Calculations on LiBiSe2 (R-3m) with r2SCAN+rVV10 yield a modulus of rigidity (G) of 26 GPa and an elastic modulus (E) of 64 GPa. Calculations on Sc₄Ge₃ (#220) with r2SCAN+rVV10 yield a modulus of rigidity (G) of 57 GPa and an elastic modulus (E) of 141 GPa. Calculations on MnTi₃O₇ (#2) with r2SCAN yield a modulus of rigidity (G) of 77 GPa and an elastic modulus (E) of 202 GPa. With r2SCAN, we obtain for Gd2Th2UO10 (R-3m) a modulus of rigidity (G) of 84 GPa and an elastic modulus (E) of 218 GPa. With r2SCAN, we obtain for EuCo₅ (#62) a modulus of rigidity (G) of 41 GPa and an elastic modulus (E) of 110 GPa. With r2SCAN+U+rVV10, we obtain for TaVO₅ (#15) a modulus of rigidity (G) of 47 GPa and an elastic modulus (E) of 112 GPa. With r2SCAN, we obtain for KPt₈Si₈ (#89) a modulus of rigidity (G) of 54 GPa and an elastic modulus (E) of 142 GPa. With r2SCAN, we obtain for CaLa8Pd6 (R-3) a modulus of rigidity (G) of 9 GPa and an elastic modulus (E) of 26 GPa. Calculations on Ca₃AuI₅ (#164) with r2SCAN+rVV10 yield a modulus of rigidity (G) of 8 GPa and an elastic modulus (E) of 21 GPa. With r2SCAN+rVV10, we obtain for Rb2Ge2SiO7 (Cc) a modulus of rigidity (G) of 27 GPa and an elastic modulus (E) of 70 GPa. Calculations on CsRbBa₃RhTa₃O₁₃ (#63) with r2SCAN+rVV10 yield a modulus of rigidity (G) of 65 GPa and an elastic modulus (E) of 162 GPa. With r2SCAN+rVV10, we obtain for Cu(NH₃)₂Br (#15) a modulus of rigidity (G) of 6 GPa and an elastic modulus (E) of 15 GPa. Calculations on Zr4W3Re5 (R-3m) with PBEsol yield a modulus of rigidity (G) of 66 GPa and an elastic modulus (E) of 182 GPa. With r2SCAN+U, we obtain for Cu₂Ti₅O₁₂ (#14) a modulus of rigidity (G) of 91 GPa and an elastic modulus (E) of 238 GPa. With r2SCAN+rVV10, we obtain for Li3Ag4Cd6In7S20 (I-4) a modulus of rigidity (G) of 15 GPa and an elastic modulus (E) of 41 GPa. With r2SCAN+rVV10, we obtain for hcp Ag (P63/mmc) a modulus of rigidity (G) of 33 GPa and an elastic modulus (E) of 89 GPa. Measurements on Ag (fcc, Fm-3m) find a shear modulus of 30.3 GPa and a Young's modulus of 79 GPa.